## intermetallic SrPb2Bi (P4/mmm), -1.6% (110) biaxial strain
HSE06 hybrid DFT results
lowest zone-center optical phonon frequency (negative if imaginary): 13.25 1/cm

## m-LaNbO4
DFT (PBEsol) results
low-frequency dielectric constant: 23.9
expt.: static permittivity 19.3 (microwave dielectric ceramic)

## Ga3Al2AsSb4 (R3m)
DFT (PBEsol) results
average DOS within approximately ±0.2 eV of the Fermi level: 0.037 states/eV per atom

## lithium indium aluminum sulfide Li3InAl2S6 (I-4)
DD-r²SCANH results
calculated minimum direct band gap: 5.156 eV